thermal (plasma-free) ALD of Ru on Ru(10-15), Ru(tmm)(CO)3 + O3 chemistry, doses: 10 Pa for 2 s then 100 Pa for 10 s, with 5 s purges, tmm: trimethylenemethane by a mean-field microkinetic model on r²SCAN+rVV10//rev-vdW-DF2 (worse than guessing on published processes) (remark: this model missed its lab check; every site acts as a step edge in the model; the precursor already loosens a ligand as it lands; the model has no sink for the precursor's carbon, so any that stays limits growth; no sign that the precursor is stable; saturation is unsure, as dense layers rebuild the surface) => ALD window upper limit (scan range 50–400 °C) 400 °C